Calculated properties

crystal, case, method, remark, ionization energy (IE) from the bulk VBM to the mean vacuum level of the two faces [eV]
"slab model of the antipolar orthorhombic Pbca HfO2 (100) surface (free-standing, 6 cation layers)", "indexed with a = 10.0 Å, b = 5.2 Å, c = 5.0 Å, 1 × (O → 2 F) per 26 Å² surface cell on each side", r²SCAN+rVV10, the same calculation in HSE06 missed its lab check; the k-mesh can miss a band edge, 9.21